DFT results

Formula & Symmetry & Method & Incompressibility [GPa] \\
\hline
TbPdAs & Pnma & DFT (r2SCAN) & 116 \\
HfTiZn$_2$ & P4/mmm & DFT (r2SCAN) & 125 \\